compound  symmetry  system  theory  remark  result
Mo3Al  Pm-3n  dissolved Ru, rich limits set by the pure elements or spontaneous vacancies, ignoring other compounds  PBEsol on r2SCAN geometries  the same calculation in r2SCAN missed its lab check; this route is in doubt  Q (V_Mo mechanism, equilibrium, Mo-rich, from the most stable site) 6.38 eV; activation energy for Mo-vacancy-mediated diffusion at equilibrium under Al-rich conditions, referenced to the most stable site 6.06 eV
Mo₂C  Pbcn  In dissolved, Δμi ≤ 0 and vacancy E_f ≥ 0 as the only bounds on the rich limits, no limits from other compounds  optB86b-vdW on r2SCAN geometries  the same calculation in r2SCAN missed its lab check  Q (V_Mo mechanism, equilibrium, Mo-rich, from the most stable site) 5.23 eV; activation energy for Mo-vacancy-mediated diffusion at equilibrium under C-rich conditions, referenced to the most stable site 4.95 eV